{"formula": "Al4Mo2O9", "sg": "P-3c1", "case": "carriers: electrons", "xc": "HSE06 hybrid DFT", "remark": "without spin-orbit coupling", "electron mass in HSE06, in the lightest direction [mₑ]": 3.06, "assured density-of-states mass of the electrons in HSE06 [mₑ]": 8.62, "complexity factor of the electrons in HSE06": 2.6, "assured complexity factor of the electrons in HSE06": 2.6, "least vertical distance from the electrons' band to the next, near its edge, in HSE06 [eV]": 0.00, "least vertical distance from the electrons' band to the next, near its edge, in HSE06, up to 5 eV [eV]": 0.00}